Calculated properties

With N12, we obtain for an iodine atom occupying a selenium lattice site (I_{Se}) (7-fold site) in Rb2SrSn2Se4 (#12) (site fraction 1/12) (remark: doubtful: it includes the strain energy of another functional's geometry) an energy of substitution of 0.81 eV. Calculations on a sulfur atom occupying a phosphorus lattice site (S_{P}) (8-fold site) in La2Cu2P3 (#2) (site fraction 1/12) with PBEsol yield an energy of substitution of -0.56 eV. With r2SCAN+D3(BJ), we obtain for Ca substituting for Mg in MgLa2PtO6 (P21/c) (1 in 4) an energy of substitution of 0.23 eV. Calculations on an arsenic atom occupying a tin lattice site (As_{Sn}) in SrSn2 (#164) (site fraction 1/18) with PET-OMAD-S (machine-learned potential) yield an energy of substitution of -0.02 eV. Calculations on a vanadium atom occupying a titanium lattice site in A15 Ti3Pt (site fraction 1/24) with PET-OMAD-S (machine-learned potential) yield an energy of substitution of 0.30 eV. With rev-vdW-DF2, we obtain for Pb substituting for Sb in LaNiSb (P63/mmc) (1 in 8) (remark: doubtful: it includes the strain energy of another functional's geometry) an energy of substitution of 1.51 eV. Calculations on Nb substituting for Ti (site 3 of 3) in TiWCN (P3) (1 in 9) with PBEsol yield an energy of substitution of 0.18 eV. With PET-MAD-S 1.6 (machine-learned potential), we obtain for Au substituting for Ta (12-fold site) in Ta3B2 (P4/mbm) (1 in 18) an energy of substitution of 1.47 eV. Calculations on a manganese atom occupying a copper lattice site (Mn_{Cu}) (next to 8 Al and 4 Cu) in AgCu2Al4 (#107) (site fraction 1/10) with r2SCAN yield an energy of substitution of -0.06 eV. With HSE06, we obtain for a cadmium atom occupying a mercury lattice site (Cd_{Hg}) (site 1 of 2) in BeHg3S4 (#121) (site fraction 1/24) (remark: doubtful: it includes the strain energy of another functional's geometry) an energy of substitution of -1.04 eV. With vdW-DF2, we obtain for a silver atom occupying a gold lattice site (Ag_{Au}) in HfAuN (#166) (site fraction 1/8) an energy of substitution of 0.72 eV. With LDA, we obtain for an indium atom occupying a tin lattice site (In_{Sn}) in Pb8Sn2S5Se5 (#2) (site fraction 1/4) (remark: doubtful: it includes the strain energy of another functional's geometry) an energy of substitution of 0.13 eV.